Crystal  Symmetry  Theory  Total magnetic moment per atom [Bohr magnetons per atom]
KCu3Te2  P-1  r2SCAN  0.00
Cd2Sb3I  C2/c  r2SCAN+rVV10  0.00